First-principles data

O2 adsorbed on the bare (111) facet of Au (coverage 0.86 per nm², intact) was studied in vdW-DF2 (remark: the same calculation in r2SCAN+rVV10 missed its lab check; the real surface's reconstruction is left out), where its adsorption energy, negative when adsorption is favourable equals -0.13 eV. EtSH adsorbed on fluorinated hexagonal La2O3(0001), with 15.0 F per nm² (coverage 0.83 per nm², intact) was studied in ωB97M-V//r2SCAN+rVV10 (remark: not checked against measurements; one of several forms of this termination; the surface is metastable, as it has a lower form), where its adsorption energy, negative when adsorption is favourable equals -0.71 eV. aniline adsorbed on α-cristobalite SiO2(101) with 4.9 NH2 per nm² (coverage 0.61 per nm², intact) was studied in RPBE-D3//r2SCAN+rVV10 (remark: not checked against measurements; the surface is metastable, as it has a lower form), where its adsorption energy, negative when adsorption is favourable equals -0.74 eV. GaN(0001) with OH on three of every four top Ga atoms and H2O on the fourth, with adsorbed W(CO)6 (coverage 0.95 per nm², intact) was studied in rev-vdW-DF2//r2SCAN+rVV10 (remark: not checked against measurements; the slab has an unscreened polarization field; the surface is metastable, as it has a lower form), where its adsorption energy, negative when adsorption is favourable equals -0.31 eV. Within r2SCAN+rVV10, Ta(NtBu)(NEt2)3 adsorbed on Si(100)-(2×1), with one F on each dimer atom (coverage 0.42 per nm², intact) (remark: not checked against measurements; at best metastable, as a reacted form is lower in r2SCAN+rVV10) is found to have an adsorption energy, negative when adsorption is favourable of -1.01 eV. Hacac adsorbed on Al/Ru-terminated RuAl(110) (Hacac: acetylacetone (enol)) was studied in r2SCAN+rVV10//rev-vdW-DF2 (remark: the same calculation in rev-vdW-DF2 missed its lab check; the slab's lower magnetic state isn't used), where its surface binding energy of the adsorbate, E_b (negative if bound) equals -2.00 eV and its formation energy relative to CH4(g), H2O(g) and H2(g) equals 4.02 eV. Within ωB97M-V//r2SCAN+rVV10, EtSH adsorbed on Ge(100)-(2×1), with one SH and one H on each dimer, and every SH on the same side of the row (coverage 0.78 per nm², intact) (remark: not checked against measurements) is found to have an adsorption energy, negative when adsorption is favourable of -0.45 eV. HCOOH adsorbed on Rh(111) precovered with 1.9 acac per nm² (1.57 nm² cell, acac: acetylacetonate) was studied in RPBE//rev-vdW-DF2 (remark: the same calculation in rev-vdW-DF2 missed its lab check on clean surfaces), where its surface binding energy of the adsorbate, E_b (negative if bound) equals 0.08 eV. HBr adsorbed on bare α-Al2O3(1-102) (coverage 0.82 per nm², intact) was studied in RPBE-D3//r2SCAN+rVV10 (remark: not checked against measurements; at best metastable, as a reacted form is lower in r2SCAN+rVV10), where its adsorption energy, negative when adsorption is favourable equals -0.51 eV. Within optB88-vdW//rev-vdW-DF2, MoCl4 adsorbed on the Si-terminated Mo3Si(110) surface precovered with 8.9 Si atoms/nm² (1.35 nm² cell) (remark: the same calculation in rev-vdW-DF2 missed its lab check on clean surfaces) is found to have a surface binding energy of the adsorbate, E_b (negative if bound) of -2.13 eV. Within optB88-vdW//rev-vdW-DF2, CH3 on Si-terminated tetragonal WSi2(112) with 12.9 preadsorbed O atoms per nm² (1.24 nm² cell) (remark: the same calculation in rev-vdW-DF2 missed its lab check on clean surfaces; the surface itself rearranges; may include a further rebuilding of the surface) is found to have a surface binding energy of the adsorbate, E_b (negative if bound) of -2.62 eV and a shift in adsorption energy vs. the clean surface (positive if weaker) of 0.25 eV. Within rev-vdW-DF2, SiH2Cl2* on Co/Si-terminated CoSi(100) bearing 1.3 pre-adsorbed N,N′-diisopropylacetamidinate (iPr-amd) ligands per nm² (1.56 nm² cell, iPr-amd: N,N'-diisopropylacetamidinate) (remark: this method missed its lab check on clean surfaces; it may split as it lands) is found to have a surface binding energy of the adsorbate, E_b (negative if bound) of -1.78 eV. Within r2SCAN+rVV10//rev-vdW-DF2, TiCl4* on Al3Ti(110) (Al-terminated) with 17.1 H per nm² pre-adsorbed (1.4 nm² cell) (remark: the same calculation in rev-vdW-DF2 missed its lab check on clean surfaces; an adsorbed state may be short-lived; the search may have missed a lower arrangement of the layer) is found to have a surface binding energy of the adsorbate, E_b (negative if bound) of -1.59 eV. Within HSE06-D3//r2SCAN+rVV10, RuCp2 adsorbed on a free monolayer of MoSe2 (coverage 0.66 per nm², intact) (remark: not checked against measurements) is found to have an adsorption energy, negative when adsorption is favourable of -0.73 eV. Ti(N(CH3)2)2Cl2 adsorbed on Al-terminated γ-TiAl(110) precovered with 7.3 Cl per nm² (1.37 nm² cell) was studied in RPBE//rev-vdW-DF2 (remark: the same calculation in rev-vdW-DF2 missed its lab check on clean surfaces; the surface itself rearranges; the layer rearranges into a lower form than its reference; the layer has a lower arrangement that the search missed; the search may have missed a lower arrangement of the layer; may include a further rebuilding of the surface; the layer is metastable), where its surface binding energy of the adsorbate, E_b (negative if bound) equals 0.19 eV. Within vdW-DF2, tert-butylacetylene dicobalt hexacarbonyl on bare W(110) (coverage 0.67 per nm², intact) (remark: the same calculation in r2SCAN+rVV10 missed its lab check; partly dissociated, with a bond stretched by over 18%) is found to have an adsorption energy, negative when adsorption is favourable of -4.36 eV. Within rev-vdW-DF2, Mo(CH2CHCHCH2)3 adsorbed on NH-precovered Mo(110) with 9.1 NH per nm² (1.75 nm² cell) (remark: this method missed its lab check on clean surfaces; an adsorbed state may be short-lived; the layer has a lower arrangement that the search missed) is found to have a surface binding energy of the adsorbate, E_b (negative if bound) of -1.46 eV. Within rev-vdW-DF2, Al(C2H5)F2 on the Al-terminated (110) surface of D0₂₃ ZrAl3 (remark: this method missed its lab check) is found to have a surface binding energy of the adsorbate, E_b (negative if bound) of -2.07 eV and a formation energy (reference phases: Al(s), CH4(g), HF(g), H2(g)) of -3.33 eV. Within HSE06-D3//r2SCAN+rVV10, ZrCl4 adsorbed on β-Si3N4(0001) with 6.0 Cl and 6.0 NH per nm² (coverage 0.67 per nm², intact) (remark: not checked against measurements) is found to have an adsorption energy, negative when adsorption is favourable of -0.46 eV. CH3OH adsorbed on Ru(10-15) precovered with 1.8 (EtCp) per nm² (1.69 nm² cell) was studied in RPBE//rev-vdW-DF2 (remark: the same calculation in rev-vdW-DF2 missed its lab check on clean surfaces), where its surface binding energy of the adsorbate, E_b (negative if bound) equals 0.04 eV. Cu(dmap)2 adsorbed on Al-terminated θ-CuAl2(001) precovered with 2.7 C2H5 per nm² (1.83 nm² cell, dmap: 1-dimethylamino-2-propoxide) was studied in RPBE//rev-vdW-DF2 (remark: the same calculation in rev-vdW-DF2 missed its lab check on clean surfaces; the surface itself rearranges; an adsorbed state may be short-lived), where its surface binding energy of the adsorbate, E_b (negative if bound) equals -1.60 eV. AlEt3 adsorbed on hydroxylated bixbyite Y2O3(111), with 3.1 bridging OH per nm² (coverage 0.52 per nm², intact) was studied in rev-vdW-DF2//r2SCAN+rVV10 (remark: not checked against measurements; counts from the monomer, though the vapour can be largely dimers), where its adsorption energy, negative when adsorption is favourable equals -2.45 eV. Within r2SCAN+rVV10//rev-vdW-DF2, H2/IrSi(011) (b < a < c setting, Si-terminated) with 7.6 Si/nm² preadsorbed (1.57 nm² cell) (remark: the same calculation in rev-vdW-DF2 missed its lab check on clean surfaces) is found to have a surface binding energy of the adsorbate, E_b (negative if bound) of -0.08 eV and a shift in adsorption energy vs. the clean surface (positive if weaker) of -0.01 eV. Within r2SCAN+rVV10//rev-vdW-DF2, C2H2 adsorbed on (110)-oriented, Al/Co-terminated CoAl after prior adsorption of 4.4 CO per nm² (0.91 nm² cell) (remark: the same calculation in rev-vdW-DF2 missed its lab check on clean surfaces; the energy of spin polarization is rev-vdW-DF2's; the slab's lower magnetic state isn't used) is found to have a surface binding energy of the adsorbate, E_b (negative if bound) of -3.43 eV and a shift in adsorption energy vs. the clean surface (positive if weaker) of 0.05 eV.